First-principles data

formula	system	functional	remark	segregation energy relative to a substitutional site in bulk Mo (negative = favorable segregation) [eV]
Mo (bcc) sigma-5 (310)[001] symmetric tilt boundary containing Al	minimum-energy interstitial configuration, one solute per 0.78 nm²	r²SCAN	this method missed its lab check	1.54